Simulation summary

rhombohedral Al4As3GaSb2 in R3m, rhombohedral
functional: PET-OMat-S (machine-learned potential)
ΔH_f: -0.28 eV atom⁻¹

rhombohedral N5Nb2Si2Zr in R3m, rhombohedral
functional: PET-OMAD-S (machine-learned potential)
ΔH_f: -0.93 eV atom⁻¹

trigonal BrSbSn in P3m1, trigonal
functional: r2SCAN+D3(BJ)
ΔH_f: -0.21 eV atom⁻¹

monoclinic Co4Ge4SrZr in C2/m, monoclinic
functional: PBE+D2
remark: doubtful: it includes the strain energy of another functional's geometry
ΔH_f: -0.50 eV atom⁻¹

4H-SZn in P63mc, hexagonal, relaxed from P63mc polymorph 2
functional: PET-MAD-S 1.6 (machine-learned potential)
ΔH_f: -1.02 eV atom⁻¹
experiment: SZn (phase not stated): formation enthalpy -1.065 eV/atom (298 K)

monoclinic NTiW in Cm, monoclinic
functional: DFT (LDA)
ΔH_f: -1.17 eV atom⁻¹

Sn2Ge2SSe3 in Pm
functional: r2SCAN+rVV10
ΔH_f: -0.34 eV atom⁻¹

tetragonal SSeSn3Te in I4mm, tetragonal
functional: DFT-PBE
ΔH_f: -0.35 eV atom⁻¹

tetragonal C2GeSi3 in I-4m2, tetragonal
functional: revTPSS
remark: doubtful: it includes the strain energy of another functional's geometry
ΔH_f: 0.08 eV atom⁻¹

trigonal CNbW in P3m1, trigonal
functional: DFT-PBE
ΔH_f: -0.35 eV atom⁻¹

monoclinic Cu3PS4 in Pc, monoclinic
functional: DFT-PBEsol
ΔH_f: -0.20 eV atom⁻¹

cubic CdSnZn2 in F-43m, cubic
functional: MACE-MPA-0 (machine-learned potential)
ΔH_f: 0.17 eV atom⁻¹